BaSrZr2O6 (Amm2), -1.2% uniaxial strain along [001] by DFT (PBEsol) → electron effective mass 0.57 m_e
germanium(IV) oxide (GeO2) (C222_1) by DFT (PBE) → electron effective mass 0.50 m_e
CaPbZr2O6 (Amm2), at 4 GPa by RPBE (remark: doubtful) → electron effective mass 0.75 m_e
As4Se4BrClI2, sheet, +2.25% uniaxial strain along a shortest lattice vector by DFT (PBEsol) (remark: doubtful: the k-points may have missed a band edge, or a crossing of bands) → electron effective mass 0.23 m_e
beta-silicon(IV) bromide, +1.5% uniaxial strain along [001], other dimensions held by rev-vdW-DF2 → electron effective mass 0.62 m_e
Ga2Al3Sb2As3 (Cm) by DFT (PBEsol) → electron effective mass 0.25 m_e
Ti2Pt2GeSi (R3m), +0.8% biaxial strain in the (0001) plane by DFT (PBE) → electron effective mass 0.57 m_e
Al2BN3 (P3m1) by DFT (PBE) (remark: doubtful) → electron effective mass 0.68 m_e
luzonite Ga3AlAs4, +1.2% biaxial strain in the (001) plane by DFT (r2SCAN) → electron effective mass 0.07 m_e
silicon(IV) oxide (SiO2) (C2) by DFT (PBE) → electron effective mass 0.58 m_e [measured: SiO2 (amorphous): electron mass 0.5 m_e (film, tunnelling effective mass, thermally grown thin oxide, Fowler-Nordheim tunnelling)]
aktashite (Cu6Hg3As4S12), -3% uniaxial strain along [0001] by r2SCAN+D3(BJ) → electron effective mass 0.14 m_e
InBN2 (R3m) by DFT (PBE) → electron effective mass 0.15 m_e